symmetrically dimerized bare diamond(100)(2×1) surface, C atom (in CH3; bonded to 3 H, and to C of the surface) of reacted AlMe2Cl (split into CH2AlCl (on C), CH3 (on C) and H (on C)), coverage 0.99 per nm²
functional: r²SCAN ΔSCF on r²SCAN+rVV10 geometries
remark: its lab check passed, but had no case like this; other products may be lower
core-level C 1s binding energy (from the vacuum level of the adsorbate-free surface, calibrated to one measured line): 290.39 eV
core-level C 1s binding-energy shift (relative to the substrate's own line): -0.56 eV
initial-state part of the C 1s shift (relative to the substrate's own line): -1.38 eV
final-state (screening) part of the C 1s shift (relative to the substrate's own line): 0.82 eV

amorphous indium gallium zinc oxide with an atomic ratio of In:Ga:Zn = 4:2:3, Zn atom (neighbours O at 1.91, 1.97 and 2.14 Å; H at 1.64 Å; nearest metal In at 3.03 Å; 1.64 Å from the defect) at an O vacancy holding one H (charge -1; as H on metal; the missing O was bonded to 1 In, 1 Ga and 2 Zn; nearest metals Zn at 1.6 Å, Ga at 1.7 Å, Zn at 2.0 Å, In at 2.6 Å and Zn at 3.2 Å)
functional: r²SCAN ΔSCF
remark: not checked against measurements; a learned potential made the glass; it may ionize in a larger cell; metals trap two of the electrons, and in HSE06 such forms are almost never as stable as charge +1; without the cell's charged background, about 0.2 eV higher per unit of positive charge
core-level Zn 2p binding-energy shift (relative to its element's mean in the defect-free film): 0.15 eV

oxygen vacancy near the Al2SiO5/GaN(0001) interface, 3.0 Å into the amorphous Al2SiO5 from interface 1, the Ga face, (0001), of GaN against Al2SiO5, total charge 0, reaction: the O vacancy + H2 → 2 H on its cations
functional: r²SCAN+rVV10
remark: one path at one site in one model; may include a change elsewhere in the stack; not checked against measurements
energy of the initial state relative to the neutral site alone and H2 in the gas: 0.30 eV
energy of the transition state relative to the neutral site alone and H2 in the gas: 1.14 eV
energy of the final state relative to the neutral site alone and H2 in the gas: -0.20 eV

Li at the Σ3 (111)[1-10] symmetric tilt grain boundary in bcc Mo, substituting on the most open Mo site, one solute atom per 0.69 nm²
functional: DFT (r2SCAN)
remark: this method missed its lab check
segregation energy from a substitutional site in bulk Mo (negative if bound): -0.43 eV

β-Si3N4(0001) (NH2: 6.0 nm⁻², NH: 6.0 nm⁻²), band of the N-H stretch of NH bonded to two Si (one mode per cell) at the reacting site after the step N-H* + Hf(OMe)4 → N-Hf(OMe)3* + MeOH, 1.5 nm² cell
functional: DFT-PBEsol
remark: not checked against measurements; the product may have lower forms; rough, from few k-points
infrared intensity (per cell, summed over both in-plane directions): 35 km/mol

pristine Al(111) slab, band of the Mo-O stretch of O bonded to Al and Mo (one mode per cell) at the reacting site after the step MoO2Cl2 → MoOCl2* + O*, 1.1 nm² cell
functional: DFT-PBEsol
remark: the product may have lower forms
mean length of the stretching bonds: 1.829 Å

MgO in Fm-3m, Ti_Mg, charge +1, 1 unpaired electron
functional: DFT (r2SCAN)
displacement of Ti from the lattice site: 0.00 Å

AlN:Mg,Hf (8.33 and 8.33 cat%, respectively), layered hexagonal structure with the layers fixed flat, clamped to the wurtzite phase's (0001) plane at +1% biaxial strain, one quasi-random Al40Mg4Hf4N48 cell
functional: DFT (r2SCAN)
remark: not checked against measurements
energy relative to the wurtzite film: 261.8 meV per formula unit

MoCl5/θ-TaN(0001) with a full monolayer of NH on the next-layer N positions, coverage 1.12 per nm², intact
functional: r²SCAN+rVV10
remark: not checked against measurements; the program warned about an electronic state; an idealized termination
adsorption energy (negative if bound): -2.09 eV

V_O–H complex near the a-Al2O3/β-Ga2O3(-201) interface, 3.3 Å into the β-Ga2O3 from interface 1
functional: HISS
remark: one site in one model; the passivant doesn't stay bonded at the defect; not checked against measurements
binding energy (positive if bound) relative to a free H atom (charge +2 before and after): 1.55 eV
binding energy (positive if bound) relative to a free H atom (Fermi level at the VBM of β-Ga2O3): 5.27 eV
binding energy (positive if bound) relative to a free H atom (Fermi level at mid-gap of β-Ga2O3): 2.59 eV

a single Na adatom on Si(100)-(2×1), with one OH and one H on each dimer, and every OH on the same side of the row
functional: r²SCAN+rVV10
remark: this method missed its lab check on metal adatoms; may depend on the cell and k-mesh
adsorption energy from the free atom (negative if bound): -1.818 eV

reaction Si2Cl6* → 2 SiCl3* on Ni-terminated δ-Ni2Si(100) (axes b < a < c) precovered with 1.9 PF3 per nm², 1.05 nm² cell
functional: RPBE//rev-vdW-DF2
remark: not checked against measurements
reaction energy (each species adsorbed separately): -1.94 eV

gaseous BBr3(NCMe), name: (acetonitrile)tribromoboron
functional: binary-encounter-Bethe (BEB) theory on Hartree-Fock orbitals with an ωB97M-V threshold
remark: this method missed its lab check
peak total electron-impact ionization cross section: 20.0 Å²

SiO2 on Si0.5Ge0.5(001) strained to Si, Si dangling bond (backed by two Si and one Ge, a centre of the Pb family) near the interface, 0.9 Å into the Si0.5Ge0.5 from interface 1, total charge 0, reaction: Si• + HCl → Si-Cl + H
functional: DFT (r2SCAN)
remark: one path at one site in one model; a route with other bond changes is lower; the released atom ends up bonded, not free; the products have a lower arrangement; only H's modes are counted; not checked against measurements
zero-point correction to the forward barrier (with hydrogen): -0.161 eV
zero-point correction to the forward barrier (with deuterium): -0.114 eV
zero-point correction to the reverse barrier (with hydrogen): -0.148 eV
zero-point correction to the reverse barrier (with deuterium): -0.105 eV
zero-point correction to the reaction energy (with hydrogen): -0.013 eV
zero-point correction to the reaction energy (with deuterium): -0.009 eV

monoclinic HfO2 in P21/c, Ca_Hf-Vac_O, on the O site with 3 Hf neighbours at a mean 2.08 Å, net spin 0 μB at charge 0 and 1 μB at charge -1, in a metastable form at charge -1
functional: HISS
mass-weighted displacement ΔQ between the charge states (0/-1): 3.53 amu^½ Å
largest displacement of an atom between the charge states (0/-1): 0.31 Å

reaction Pt(acac)2(g) + Si2H6(g) → Pt(s) + 2 SiH3OC(CH3)(CHC(CH3)(O))(g), acac: acetylacetonate
functional: r²SCAN+rVV10//rev-vdW-DF2
remark: this method missed its lab check, putting depositions too far uphill
electronic reaction energy: -2.20 eV
reaction free energy with each gas at 1 bar (200 °C): -2.27 eV
reaction free energy with each gas at 1 bar (300 °C): -2.28 eV
reaction free energy with each gas at 1 bar (400 °C): -2.30 eV

a single Pt adatom on Co(0001) under 1.5% of biaxial compression
functional: RPBE
distance to the nearest Co atom (at its lowest site): 2.43 Å
height above the clean surface's outermost atom (at its lowest site): 1.97 Å
Bader charge (at its lowest site): -0.48 e
magnitude of its Hirshfeld spin moment (at its lowest site): 0.57 μB
energy in the hcp hollow less that in the fcc hollow: -0.116 eV

borosilicate glass with a 4:15 molar ratio of boron to silicon (model composition Si30B8O72), reaction B-O + HCl → B-Cl + H-O of one molecule with one B-O bond, at one 1.36 Å bond picked for a low transition state, with the attacked B bonded to 3 O, and the leaving O to 1 B and 1 Si at an angle of 138° to the bond, at the transition state
functional: r²SCAN+rVV10
remark: the glass is a bond-switching model; the attacked bond doesn't fully break
imaginary wavenumber with the rest of the glass held still: 616 cm-1
distance from the attacked B to the leaving O: 1.50 Å
distance from the attacked B to the molecule's Cl: 2.33 Å
distance from the molecule's Cl to the transferred H: 1.68 Å
distance from the leaving O to the transferred H: 1.12 Å

surface-fluorinated α-Al2O3(0001), 10.2 F nm⁻², ligand transfer F* + SiHCl(CH3)2 → H* + SiFCl(CH3)2, which hands H to a top Al atom (originally bonded to 2 O and 2 F), 1.37 nm² cell
functional: r²SCAN+rVV10
remark: the starting site has a lower form
zero-point correction to the activation barrier (from the adsorbed state): 0.00 eV
zero-point correction to the transition-state energy (relative to the separated reactants): 0.03 eV
zero-point correction to the adsorption energy before reaction: 0.03 eV
zero-point correction to the reaction energy (from the separated reactants to the separated products): -0.02 eV

bixbyite In2O3, Gd_In, C2-symmetric In site, neutral, 1e20 defects/cm³
functional: PBEsol (partly with r²SCAN force constants) + T-matrix and Boltzmann transport
remark: the same calculation in r2SCAN missed its lab check
reduction of the lattice thermal conductivity at 300 K: 5.5 %
added thermal resistivity at 300 K: 4.5 m K/kW

tungsten interstitial in hydrogenated SiCN glass, 21 at.% hydrogen, charge +3, Fermi level at mid-gap, mean over cells' lowest sites
functional: DFT (r2SCAN)
remark: not checked against measurements; the glass is a bond-switching model; the guest binds to a flaw of the glass in some cells; the glass settled further in some cells
solution energy (against bulk W): 4.63 eV
solution energy (against a free W atom): -3.30 eV

gaseous TeOF3, name: trifluorooxotellurium
functional: binary-encounter-Bethe (BEB) theory on G0W0 levels//ωB97X-D3(BJ)
remark: not checked against measurements
electron-impact ionization rate coefficient (Maxwellian electrons, kT = 2 eV): 3.7e-17 m³/s
electron-impact ionization rate coefficient (Maxwellian electrons, kT = 3 eV): 5.4e-16 m³/s
electron-impact ionization rate coefficient (Maxwellian electrons, kT = 5 eV): 5.5e-15 m³/s
electron-impact ionization rate coefficient (Maxwellian electrons, kT = 10 eV): 4e-14 m³/s

zinc-blende CdTe, In_Cd-H_i, charge 0, C3v symmetry
functional: PBEsol at r²SCAN's lattice
bond length H-In (at the defect, 64-site cell, one k-point): 1.788 Å

amorphous indium gallium zinc oxide with an atomic ratio of In:Ga:Zn = 2:3:1, O atom (bonded to 1 In and 2 Ga; 2.87 Å from the defect) at an O vacancy holding two H (charge +2; as one H on metal and a hydroxyl; the missing O was bonded to 1 In, 2 Ga and 1 Zn; nearest metals Ga at 1.8 Å, Ga at 2.3 Å, In at 2.4 Å, Zn at 2.8 Å and Ga at 3.4 Å)
functional: LAK on r²SCAN geometries
remark: such values missed their lab check; a learned potential made the glass
quadrupole coupling C_Q of ¹⁷O: 5.61 MHz

Al/W co-substituted Hf0.5Zr0.5O2 (monoclinic, P21/c) with cation fractions of 12.5% and 6.25%, respectively, stress-free, one quasi-random Hf13Zr13Al4W2O64 cell
functional: HSE06 on r²SCAN+rVV10 geometries
remark: not checked against measurements
energy relative to the polar Pca21 phase: -79.0 meV per formula unit

zinc-blende AlP, Mg_i, charge +2
functional: DFT (r2SCAN)
distance from Mg to P (the 4 nearest P): 2.42 Å
stretching force constant between Mg and P (the 4 nearest P): 5.4 eV/Å²
distance from Mg to Al (the 6 nearest Al): 2.88 Å
stretching force constant between Mg and Al (the 6 nearest Al): 2.3 eV/Å²

ZnO in P63mc, substitutional As on the O site at a perfect basal ⟨a⟩ screw dislocation, Burgers vector 1/3⟨11-20⟩, line along ⟨11-20⟩, core structure: shuffle set, in the middle of a six-membered ring, one defect per 12.9 Å of line
functional: HSE06 on r²SCAN geometries
remark: not checked against measurements
transition level above the bulk valence band (0/-1, in the bulk): 1.98 eV

Mn substituting for Ti at the (113) twin boundary in C54 TiSi2, 1.4 solute atoms per nm², with a the shortest axis and c the longest
functional: RPBE
remark: not checked against measurements
segregation energy from the same sort of site in bulk TiSi2 (negative if bound) (most stable site): -0.98 eV

amorphous InGaZnO4, O atom (neighbours Ga at 1.82 Å (which has 4 O), Zn at 1.97 Å (4 O), In at 2.12 Å (5 O); 4.28 Å from the defect) at an O vacancy holding one H (charge 0; as H on metal; the missing O was bonded to 1 In, 2 Ga and 1 Zn; nearest metals Ga at 1.8 Å, Zn at 2.1 Å, In at 2.3 Å, Ga at 2.4 Å and In at 3.3 Å)
functional: DFT (r2SCAN)
remark: a learned potential made the glass; it may ionize in a larger cell; this form is never the stable one in HSE06
net s spin on the atom (in its PAW sphere): 0.006 electrons
net p spin on the atom (in its PAW sphere): 0.045 electrons

bare Au(111), ordered monolayer of the phosphonic acid C12H24F3O3P (R-PO(OH)2 → RPO3H* + ½ H2, R = 12,12,12-trifluorododecyl)
functional: rev-vdW-DF2
remark: not checked against measurements; without the herringbone reconstruction; a small difference, which magnifies errors
reaction energy per added molecule (on going from 3.43 to 3.92 per nm², negative if favourable): -1.3 eV
reaction energy per added molecule (on going from 3.92 to 4.58 per nm², negative if favourable): -1.7 eV

amorphous indium gallium zinc oxide with an atomic ratio of In:Ga:Zn = 2:1:3, O atom (bonded to 2 In, 1 Ga and 1 Zn; to 2 In and 1 Zn without the defect; 2.85 Å from the defect) at interstitial H (charge +1; as a hydroxyl; nearest metals Zn at 2.4 Å, Zn at 2.5 Å, In at 2.5 Å, Ga at 2.7 Å and In at 2.7 Å)
functional: DFT (r2SCAN)
remark: not checked against measurements; a learned potential made the glass; includes a lasting rearrangement of the glass; without the cell's charged background, about 0.2 eV higher per unit of positive charge; with the core hole its sign may differ
initial-state O 1s binding-energy shift (relative to its element's mean in the defect-free film): 0.10 eV
initial-state O 1s binding-energy shift (relative to the same atom without the defect): 0.08 eV

Cu2O in Pn-3m, Cl on O's site, net spin 1 μB at charge 0 and 0 μB at charge -1, in a metastable form at charge 0
functional: DFT (r2SCAN)
remark: it has rearranged away from the named sites; one charge is never the lowest (negative U); such values missed their lab check
relaxation energy (charge 0, from the geometry of charge -1): 0.10 eV
Huang Rhys factor (charge 0, from the geometry of charge -1): 11
effective phonon energy (charge 0, along the 0/-1 configuration coordinate): 6 meV
relaxation energy (charge -1, from the geometry of charge 0): 0.09 eV
Huang Rhys factor (charge -1, from the geometry of charge 0): 12
effective phonon energy (charge -1, along the 0/-1 configuration coordinate): 5 meV